First-principles data

According to HSE06, O vacancy with added H near the amorphous HfO2/amorphous In2O3 interface (6.5 Å from interface 1 on the amorphous In2O3 side) (remark: one site in one model; a lower structure may be missing; the passivant doesn't stay bonded at the defect; a nearby site is lower; a lower state of another sort isn't counted; its depth differs with its charge; not checked against measurements) has an E_bind (> 0 if bound) relative to interstitial H 4.9 Å into amorphous In2O3, E_F at VBM (a-In2O3) of -0.03 eV, an E_B, positive when bound, relative to interstitial H 4.9 Å deep in amorphous In2O3, E_F at the centre of the amorphous In2O3 gap of -0.03 eV and an E_b(H) referenced to H interstitial 4.9 Å inside a-In2O3, bound > 0, E_F = E_C of a-In2O3 of -0.03 eV.